First-principles data

Calculations on V_O + Cl near the Al2O3/Al0.25Ga0.75N(0001) interface (0.8 Å into the amorphous Al2O3 from interface 1, the Ga face, (0001), of Al0.25Ga0.75N against Al2O3) with HSE (remark: one site in one model; not checked against measurements) yield an energy required to remove the Cl atom to a free neutral atom at fixed defect charge +1 of 2.83 eV and a Cl binding energy Eb (free-atom reference, positive if bound, EF at the Al0.25Ga0.75N CBM) of 1.43 eV.